{"compound": "β-Ga2O3 (C2/m) with Zr on 8.33% of the Ga sites (3.2×10²¹ cm⁻³)", "system": "periodic array of neutral dopants, site beside 6 O, at the undoped r2SCAN lattice, no spin-orbit coupling", "method": "HSE06 on r2SCAN geometries", "remark": "not checked against measurements", "mean energy of the Zr d level in the conduction band (above the valence band edge) [eV]": 6.71, "bottom of the Zr d level in the conduction band (above the valence band edge) [eV]": 6.38, "top of the Zr d level in the conduction band (above the valence band edge) [eV]": 7.00, "filling of the Zr d level in the conduction band [%]": 0.0, "share on Zr of the Zr d level in the conduction band [%]": 67}
{"compound": "Ga-site-doped InGaZnO4 (R3m, Zr/(Zr + Ga) = 4 at.%, N_Zr = 4.9×10²⁰ cm⁻³)", "system": "host crystal with unmixed Ga and Zn layers at its undoped r2SCAN lattice constants, regularly spaced neutral dopants, without spin-orbit effects", "method": "r2SCAN meta-GGA", "remark": "not checked against measurements", "mean energy of the Zr d level in the conduction band (above the valence band edge) [eV]": 4.80, "bottom of the Zr d level in the conduction band (above the valence band edge) [eV]": 4.63, "top of the Zr d level in the conduction band (above the valence band edge) [eV]": 5.04, "filling of the Zr d level in the conduction band [%]": 0.0, "share on Zr of the Zr d level in the conduction band [%]": 49}
{"compound": "In2O3 (Ia-3) with Zr on 3.12% of the In sites (9.5×10²⁰ cm⁻³)", "system": "periodic array of neutral dopants, site beside 6 O, at the undoped r2SCAN lattice, site symmetry 2, no spin-orbit coupling", "method": "LAK on r2SCAN geometries", "remark": "not checked against measurements; another form is close in energy, and other methods may prefer it", "mean energy of the Zr d level in the conduction band (above the valence band edge) [eV]": 5.35, "bottom of the Zr d level in the conduction band (above the valence band edge) [eV]": 4.84, "top of the Zr d level in the conduction band (above the valence band edge) [eV]": 5.79, "filling of the Zr d level in the conduction band [%]": 0.0, "share on Zr of the Zr d level in the conduction band [%]": 47}
{"compound": "InGaZnO4 (R3m) containing 3.1×10²¹ cm⁻³ of Zr_Ga defects (25% of Ga sites)", "system": "host crystal with unmixed Ga and Zn layers at its undoped r2SCAN lattice constants, regularly spaced neutral dopants, without spin-orbit effects", "method": "TASK on r2SCAN geometries", "remark": "not checked against measurements", "mean energy of the Zr d level in the conduction band (above the valence band edge) [eV]": 5.71, "bottom of the Zr d level in the conduction band (above the valence band edge) [eV]": 5.32, "top of the Zr d level in the conduction band (above the valence band edge) [eV]": 6.29, "filling of the Zr d level in the conduction band [%]": 0.0, "share on Zr of the Zr d level in the conduction band [%]": 65}
{"compound": "zirconium-doped P6₃mc ZnO with 2.08% substitution on the zinc sublattice (8.8×10²⁰ dopant atoms/cm³)", "system": "periodic dopants in the neutral charge state, lattice vectors of the r2SCAN-relaxed undoped host, spin-orbit effects omitted", "method": "TASK on r2SCAN geometries", "remark": "not checked against measurements", "mean energy of the Zr d level in the conduction band (above the valence band edge) [eV]": 4.58, "bottom of the Zr d level in the conduction band (above the valence band edge) [eV]": 4.52, "top of the Zr d level in the conduction band (above the valence band edge) [eV]": 4.67, "filling of the Zr d level in the conduction band [%]": 0.0, "share on Zr of the Zr d level in the conduction band [%]": 68}
{"compound": "C2/m β-Ga2O3 with 4.17% Zr-for-Ga substitution (1.6×10²¹ dopants per cm³)", "system": "r2SCAN cell dimensions of the dopant-free crystal, periodic neutral dopants on 6-coordinate sites with O ligands, local point group m, spin-orbit effects excluded", "method": "TASK on r2SCAN geometries", "remark": "not checked against measurements", "mean energy of the Zr d level in the conduction band (above the valence band edge) [eV]": 5.95, "bottom of the Zr d level in the conduction band (above the valence band edge) [eV]": 5.61, "top of the Zr d level in the conduction band (above the valence band edge) [eV]": 6.19, "filling of the Zr d level in the conduction band [%]": 0.0, "share on Zr of the Zr d level in the conduction band [%]": 71}
{"compound": "Zn-site-doped InGaZnO4 (R3m, Zr/(Zr + Zn) = 6.25 at.%, N_Zr = 7.7×10²⁰ cm⁻³)", "system": "host crystal with unmixed Ga and Zn layers at its undoped r2SCAN lattice constants, regularly spaced neutral dopants, without spin-orbit effects", "method": "r2SCAN meta-GGA", "remark": "not checked against measurements", "mean energy of the Zr d level in the conduction band (above the valence band edge) [eV]": 4.74, "bottom of the Zr d level in the conduction band (above the valence band edge) [eV]": 4.53, "top of the Zr d level in the conduction band (above the valence band edge) [eV]": 4.89, "filling of the Zr d level in the conduction band [%]": 0.0, "share on Zr of the Zr d level in the conduction band [%]": 58}
{"compound": "β-Ga2O3:Zr (C2/m, [Zr] = 6.3×10²⁰ cm⁻³, on 1.67% of Ga sites)", "system": "neutral impurity under periodic boundary conditions, site surrounded by 6 O, cell held at the undoped r2SCAN lattice, without spin-orbit coupling", "method": "r2SCAN meta-GGA", "remark": "not checked against measurements", "mean energy of the Zr d level in the conduction band (above the valence band edge) [eV]": 5.08, "bottom of the Zr d level in the conduction band (above the valence band edge) [eV]": 4.80, "top of the Zr d level in the conduction band (above the valence band edge) [eV]": 5.40, "filling of the Zr d level in the conduction band [%]": 0.0, "share on Zr of the Zr d level in the conduction band [%]": 66}